With PBEsol, we obtain for AuBiO$_4$ [I$\bar{4}$] a volume of 15.8 Å³ per atom.
Calculations on ScMn$_3$Pb$_2$ [P$\bar{3}$m1] with PBEsol (remark: not the ground state) yield a Poisson's ratio (Hill average) of 0.344, a longitudinal speed of sound in a polycrystal of 3.702 km/s, a transverse speed of sound in a polycrystal of 1.805 km/s and an elastic Debye temperature of 230.6 K.
Calculations on Cu$_8$Al [I4/mmm] with EAM (force field) yield a shear modulus (Hill average) of 25.52 GPa, a Young's modulus (Hill average) of 70.45 GPa, an elastic constant C11 of 156.6 GPa, an elastic constant C12 of 54.48 GPa, an elastic constant C13 of 89.66 GPa and an elastic constant C33 of 107.1 GPa.
Calculations on ZrGaAl2 [I4/mmm] with WC yield a density of states within about 0.2 eV of the Fermi level of 0.313 states/eV per atom and a mean Fermi velocity of 6.648 10⁵ m/s.